Computed values

r2SCAN+rVV10 gives Al (111) on top of BAs (110) (remark: this method failed a lab check: work of separation) a work of separation of 1.29 J/m².

r2SCAN+rVV10 predicts that AuSn (0001) on top of KPrO2 (0001) (remark: this method failed a lab check: work of separation) has a work of separation of 0.386 J/m².

r2SCAN+rVV10 predicts that HoTl (100) on top of MgO (100) (remark: this method failed a lab check: work of separation) has a work of separation of 0.966 J/m².

r2SCAN+rVV10 predicts that Ag2O3 (010) on top of CuGaSe2 (103) has a work of separation of 2.97 J/m², a shortest distance across of 1.68 Å and an interface dipole of 0.639 eV.

r2SCAN+rVV10 predicts that Ni3Se2 (10-11) on top of MgSb2O6 (100) (remark: this method failed a lab check: work of separation) has a work of separation of 0.675 J/m².

r2SCAN+rVV10 gives Ni3S2 (10-11) on top of LaBi (100) a work of separation of 1.21 J/m², a shortest distance across of 2.68 Å and a contact potential of 0.861 eV.

r2SCAN+rVV10 gives I4/m Nb5Se4(110) on Fm-3m TiN(100) a work of separation of 1.00 J/m², a shortest distance across of 2.30 Å and a contact potential of 1.00 eV.

r2SCAN+rVV10 predicts that Ni3P (110) on top of Zn2V2O7 (110), coincidence cell 2 (remark: this method failed a lab check: work of separation) has a work of separation of 0.925 J/m².

r2SCAN+rVV10 predicts that GaP (110) on top of Ag2MoO4 (110) has a work of separation of 1.10 J/m², a shortest distance across of 1.93 Å and an interface dipole of 0.317 eV.

r2SCAN+rVV10 gives HfS3 (001) on top of Ge2Sb2Te5 (0001) a work of separation of 0.285 J/m², a shortest distance across of 3.74 Å and an interface dipole of 0.0228 eV.

r2SCAN+rVV10 predicts that Fm-3m TiC(100) on Fm-3m HoTe(100) has a work of separation of 1.39 J/m², a shortest distance across of 2.35 Å and a contact potential of 1.28 eV.

r2SCAN+rVV10 predicts that InGaO3 (10-12) on top of Ag3PS4 (100), coincidence cell 2 has a work of separation of 0.455 J/m², a shortest distance across of 1.64 Å and an interface dipole of 0.750 eV.